Simulation summary

Task: estimate the r²SCAN result for Mg on Ga's site with added H near the interface of Si3N4 on the polar faces of GaN (interface 1 (Si$_{3}$N$_{4}$ on Ga-polar GaN(0001)), 0.9 Å into the GaN) (remark: one site in one model; shallow levels aren't counted; its depth differs with its charge).
Answer: stable charge across the gap of GaN 0.00 e

Q: What does r2SCAN+rVV10 give for the added Co atom (originally bonded to 3 Co) carrying 4 CO on Co(0001) slab with an adatom (lateral cell area of 1.31 nm²) (remark: a state may be metastable)?
A: The number of the Co atom's remaining bonds to the surface is 4.